DFT results

DFT-PBEsol gives Tl2CdGeS4 (space group I-42m) a hole effective mass (harmonic mean over directions) of 0.626 mₑ, an isotropic shear modulus μ (Hill approximation) of 12.62 GPa, a VRH Young's modulus of 33.65 GPa, an elastic stiffness coefficient c11 of 51.65 GPa and an elastic stiffness coefficient c12 of 19.78 GPa.
hybrid DFT (HSE06) predicts that BiBaSe₂F (space group P4/nmm) ([110] axis strained uniaxially by +1%) (remark: doubtful: two programs disagree under PBEsol) has a hole effective mass (harmonic mean over directions) of 0.252 mₑ.
SCAN predicts that MgGeF6 (space group P-31c) (remark: doubtful) has a hole effective mass (harmonic mean over directions) of 7.336 mₑ.
DFT-PBEsol gives Cu4SiGeS6 (space group P1) a hole effective mass (harmonic mean over directions) of 0.365 mₑ.